Simulation summary

crystal & space group & case & functional & result \\
\hline
orthorhombic BaMg$_{2}$O$_{3}$ & Immm & at 4 GPa & r²SCAN & longest distance from Mg to its first shell of neighbours 2.084 Å; change in volume -3.158 % \\
wurtzite-derived Mg$_{2}$PN$_{3}$ & - & +1% biaxial strain in the (100) plane & r²SCAN & longest distance from Mg to its first shell of neighbours 2.142 Å; strain normal to the (100) plane -0.645 % \\